Calculated properties

| formula | space group | theory | remark | result |
|---|---|---|---|---|
| ordered Rb2CuSb0.5P0.5 | Amm2, orthorhombic | r²SCAN+SOC | - | valence-band spin splitting 0.00 meV; conduction band spin-splitting energy 0.00 meV; conduction-band spin-splitting coefficient α 0.11 eV Å |
| Ba2LuCu3O6 | P4/mmm | r²SCAN+U | - | highest spin moment in any atom-centred sphere 0.59 Bohr magnetons |
| Co3Si | P6_3/mmc, hexagonal | r²SCAN | - | cobalt site moment 1.43 Bohr magnetons; silicon site moment -0.08 Bohr magnetons |
| SrGeB2O6 | R-3, rhombohedral | r²SCAN | - | Vzz(O) 8.69 ×10²¹ V/m²; quadrupole asymmetry parameter for oxygen 0.86; absolute value of the nuclear quadrupole coupling constant of oxygen 5.38 MHz; highest zero-field quadrupole resonance frequency of the O nuclei 1.46 MHz |
| HgRb6O2 | P-31m, trigonal | r²SCAN+rVV10 | - | perceptual lightness L* 46; CIELAB a* (+ red, − green) -5; CIE b* 21; C* (CIELAB color) 21 |
| Re2NaO2F6 | C2/m, monoclinic | r²SCAN | - | Vzz(Na) 0.88 ×10²¹ V/m²; quadrupole asymmetry parameter for sodium 0.60; absolute value of the nuclear quadrupole coupling constant of sodium 2.22 MHz; highest zero-field quadrupole resonance frequency of the Na nuclei 1.17 MHz; Vzz(Re) -56.0 ×10²¹ V/m²; quadrupole asymmetry parameter for rhenium 0.13 |
| Pt2YCa2 | P4/mbm, tetragonal | r²SCAN | - | heat of formation -0.94 eV per atom |
| Sn2InCo3 | P6/mmm, hexagonal | r²SCAN | metallic, and in good metals electrons carry most of the heat | bulk modulus divided by modulus of rigidity 1.67; longitudinal sound velocity 4.81 km s⁻¹; S-wave velocity VS 2.77 km s⁻¹; average speed of sound 3.08 km s⁻¹; Debye temperature (ΘD) 356 K; κ_min 0.87 W/mK |
| ordered CsK0.5Na0.5Se | Ibam, orthorhombic | r²SCAN+rVV10 shifted to the HSE06 gap | - | refractive index n (λ → ∞) 1.95; ion-clamped dielectric constant 3.80; n(589 nm) 2.05; optical anisotropy Δn in the long-wavelength limit 0.028; refractive-index anisotropy at 589 nm 0.032; Vd 13 |
| OsU3Na4N8 | R-3m, rhombohedral | r²SCAN | - | shortest U–N distance 2.19 Å; shortest Os–N distance 2.25 Å; shortest Na–N distance 2.57 Å |
| AuTa8 | I4/mmm, tetragonal | r²SCAN | - | elastic modulus c11 297 GPa; elastic modulus c12 166 GPa; elastic modulus c13 167 GPa; elastic modulus c33 281 GPa; elastic modulus c44 86.8 GPa; elastic modulus c66 91.2 GPa |
| Rb2LaCu3F12 | R-3m | r²SCAN | - | heat of formation -2.69 eV per atom |
| CsCdInBr6 | P312 | r²SCAN+rVV10 | - | energy separation between the two highest valence bands 0.00 eV |
| AlFeSc | Imma, orthorhombic | r²SCAN | - | hyperbolic spectral bandwidth Δ(ħω) 0.00 eV; avg. Im ε_inter for λ from 800 to 2500 nm 35 |
| MgCdPtO4 | Imma | r²SCAN | - | volume per atom 12.2 A^3/atom |
| GaPtCa2O6 | P2_1/c, monoclinic | r²SCAN | - | 5d-projected electron count per Pt site in the occupied bands 7.4; barycentre of the filled part of the Pt 5d band referenced to the Fermi energy -4.31 eV; 4s-projected electron count per Ga site in the occupied bands 0.5; barycentre of the filled part of the Ga 4s band referenced to the Fermi energy -6.81 eV; 4p-projected electron count per Ga site in the occupied bands 0.7; barycentre of the filled part of the Ga 4p band referenced to the Fermi energy -4.61 eV |
| AlRh2 | Pnma, orthorhombic | r²SCAN | - | shortest Rh–Al distance 2.51 Å |
| Sc2FeAl3 | R-3m | r²SCAN | - | volume-specific absorption cross-section σ_abs/V of a small sphere in H₂O (400–700 nm) 17 μm²/μm³; volume-specific absorption cross-section σ_abs/V of a small sphere in H₂O (700–1350 nm) 6.5 μm²/μm³ |
| GaZn5Ir2 | Immm, orthorhombic | r²SCAN | - | perceptual lightness L* 75; CIELAB a* (+ red, − green) 1; CIE b* 5; C* (CIELAB color) 5 |
| AuMgSr4 | P2_1/m, monoclinic | r²SCAN | - | magnetic polarization J 0.014 T; spin polarization P at the Fermi energy 2 % |
| Sn3Hf5S | P6_3/mcm, hexagonal | r²SCAN | - | optical reflectivity R at 450 nm 46 %; optical reflectivity R at 550 nm 48 %; optical reflectivity R at 633 nm 50 %; optical reflectivity R at 650 nm 49 % |
| SnCrZnF6 | Cc, monoclinic | r²SCAN+U | - | shortest Zn–F distance 1.94 Å; shortest Cr–F distance 1.96 Å; shortest Sn–F distance 2.13 Å |
| Pt4RhTi5 | P4/mmm, tetragonal | r²SCAN | - | net spin moment 0.00 μ_B/atom |
| InZn8Ag4 | Pmm2, orthorhombic | r²SCAN | - | hyperbolic spectral bandwidth Δ(ħω) 0.00 eV; avg. Im ε_inter for λ from 800 to 2500 nm 54 |